| crystal | case | theory | remark | result |
|---|---|---|---|---|
| B-substituted wurtzite GaN (16.7% cation-site substitution) | (0001) film, biaxial strain ε = +3%, one Ga$_{40}$B$_{8}$N$_{48}$ quasirandom cell, no domain walls | LDA | the same calculation in r2SCAN+rVV10 missed its lab check | effective piezoelectric coefficient d$_{33}$,f of a clamped film along the film normal 2.96 pm/V |
| polar orthorhombic (Pca21) HfO$_{2}$ with Y on 6.25% of the cation sites and compensating vacancies on 1.56% of the O sites | ε$_{biax}$ = -2%, (111) film, one Hf$_{30}$Y$_{2}$O$_{63}$ SQS, monodomain, axes: 1 long, 3 along P (P = 0 in fluorite) | PBEsol | not checked against measurements | effective piezoelectric coefficient d$_{33}$,f of a clamped film along the film normal -2.84 pm/V |
| orthorhombic Pca2₁ ZrO$_{2}$ | coherently strained (101) film, +1% biaxial, single ferroelectric domain, 1-axis long, 3-axis parallel to the fluorite-referenced polarization | LDA | not checked against measurements | effective piezoelectric coefficient d$_{33}$,f of a clamped film along the film normal -2.81 pm/V |
| Ti-alloyed polar Pca2₁ ZrO$_{2}$ with Ti on 18.8% of cation sites | 0 GPa, Zr$_{26}$Ti$_{6}$O$_{64}$ quasirandom supercell, single configuration, single domain, 1-axis on the long axis, 3-axis on the polarization vector as defined from cubic fluorite | r²SCAN+rVV10 | not checked against measurements; functionals disagree widely | effective d33,f of a film clamped by its substrate, along c -11.59 pm/V |
| Mg and Si co-doped wurtzite GaN (16.7% and 16.7% of cation sites, respectively) | (0001) film, biaxial strain ε = 0%, one Ga$_{32}$Mg$_{8}$Si$_{8}$N$_{48}$ quasirandom cell, no domain walls | PBEsol | the same calculation in r2SCAN+rVV10 missed its lab check | effective piezoelectric coefficient d$_{33}$,f of a clamped film along the film normal 2.67 pm/V |
| polar orthorhombic (Pca21) HfO$_{2}$ with Sc on 6.25% of the cation sites and compensating vacancies on 1.56% of the O sites | ε$_{biax}$ = +1%, (001) film, one Hf$_{30}$Sc$_{2}$O$_{63}$ SQS, monodomain, axes: 1 long, 3 along P (P = 0 in fluorite) | LDA | not checked against measurements | effective piezoelectric coefficient d$_{33}$,f of a clamped film along the film normal -4.14 pm/V |
| polar orthorhombic (Pca21) ZrO$_{2}$ with La on 12.5% of the cation sites and compensating vacancies on 3.12% of the O sites | ε$_{biax}$ = +2%, (001) film, one Zr$_{28}$La$_{4}$O$_{62}$ SQS, monodomain, axes: 1 long, 3 along P (P = 0 in fluorite) | r2SCAN | not checked against measurements; the polar phase is strongly distorted | effective piezoelectric coefficient d$_{33}$,f of a clamped film along the film normal -2.51 pm/V |
| Hf$_{0.5}$Zr$_{0.5}$O$_{2}$ in the polar orthorhombic (Pca2₁) phase with anion-site N (3.12%) and compensating vacancies on 1.56% of the O sites | ε$_{biax}$ = 0%, (001) film, one Hf$_{16}$Zr$_{16}$O$_{61}$N$_{2}$ SQS, monodomain, axes: 1 long, 3 along P (P = 0 in fluorite) | LDA | not checked against measurements | effective piezoelectric coefficient d$_{33}$,f of a clamped film along the film normal -3.14 pm/V |
| wurtzite-structure AlN with 6.25% cation-site occupancy by silicon and 2.08% charge-compensating metal-site vacancies | (0001) film, biaxial strain ε = +2%, one Al$_{44}$Si$_{3}$N$_{48}$ quasirandom cell, no domain walls | LDA | the same calculation in r2SCAN+rVV10 missed its lab check | effective piezoelectric coefficient d$_{33}$,f of a clamped film along the film normal 7.02 pm/V |
| polar orthorhombic (Pca21) Hf$_{0.5}$Zr$_{0.5}$O$_{2}$ with Ca on 6.25% of the cation sites and compensating vacancies on 3.12% of the O sites | ε$_{biax}$ = 0%, (001) film, one Hf$_{15}$Zr$_{15}$Ca$_{2}$O$_{62}$ SQS, monodomain, axes: 1 long, 3 along P (P = 0 in fluorite) | LDA | not checked against measurements | effective piezoelectric coefficient d$_{33}$,f of a clamped film along the film normal -3.44 pm/V |
| Lu-substituted wurtzite GaN (33.3% cation-site substitution) | (0001) film, biaxial strain ε = 0%, one Ga$_{32}$Lu$_{16}$N$_{48}$ quasirandom cell, no domain walls | PBEsol | the same calculation in r2SCAN+rVV10 missed its lab check | effective piezoelectric coefficient d$_{33}$,f of a clamped film along the film normal 8.03 pm/V |
| polar orthorhombic (Pca21) ZrO$_{2}$ with Ca on 3.12% of the cation sites and compensating vacancies on 1.56% of the O sites | ε$_{biax}$ = +1%, (001) film, one Zr$_{31}$CaO$_{63}$ SQS, monodomain, axes: 1 long, 3 along P (P = 0 in fluorite) | LDA | not checked against measurements | effective piezoelectric coefficient d$_{33}$,f of a clamped film along the film normal -5.31 pm/V |
| Mg-substituted wurtzite ZnO (16.7% cation-site substitution) | (0001) film, biaxial strain ε = -1%, one Zn$_{40}$Mg$_{8}$O$_{48}$ quasirandom cell, no domain walls | PBEsol | the same calculation in r2SCAN+rVV10 missed its lab check | effective piezoelectric coefficient d$_{33}$,f of a clamped film along the film normal 5.21 pm/V |
| polar orthorhombic (Pca21) Hf0.5Zr0.5O2 with Sn on 6.25% of the cation sites | (001) film at 0% biaxial strain, one quasi-random Hf15Zr15Sn2O64 cell, single domain, axis 1 the long one and 3 along the polarization as counted from fluorite | r²SCAN+rVV10 | not checked against measurements | effective piezoelectric coefficient d$_{33}$,f of a clamped film along the film normal -4.72 pm/V |
| wurtzite-structure Zn$_{0.67}$Mg$_{0.33}$O with 2.08% cation-site occupancy by tin and 2.08% charge-compensating metal-site vacancies | σ = 0, monodomain, single SQS configuration, Zn$_{30}$Mg$_{16}$SnO$_{48}$ | r2SCAN | the same calculation in r2SCAN+rVV10 missed its lab check; linear only in small strains; functionals disagree widely | effective d33,f of a film clamped by its substrate, along c 13.80 pm/V |
| ZrO$_{2}$ in the polar orthorhombic (Pca2₁) phase with anion-site N (3.12%) and compensating vacancies on 1.56% of the O sites | (111) layer strained -2% along both in-plane axes, Zr$_{32}$O$_{61}$N$_{2}$ cell, single ferroelectric domain, long axis labeled 1, polarized along axis 3 relative to the fluorite structure | LDA | not checked against measurements | effective piezoelectric coefficient d$_{33}$,f of a clamped film along the film normal -2.92 pm/V |